Simulation summary

DD-PBE0 on HSE06 geometries run on monoclinic ZrO2 (P21/c), Cl on O's site next to Sr on Zr's site, charge -2, spin 1/2, on the O site with 3 Zr at a mean 2.09 Å, about C1 symmetry, nucleus: Zr with 7 O at 2.05 to 2.27 Å, 5.57 Å from the atom with the most spin (remark: hardly checked against measurements for such a metal; much of the isotropic part may be the PAW potential's error; the isotropic part is numerically unsure by about 3 MHz; the orbital term is left out, and may be large; the isotropic part lacks core polarization) finished: isotropic ⁹¹Zr hyperfine coupling a = -5.64 MHz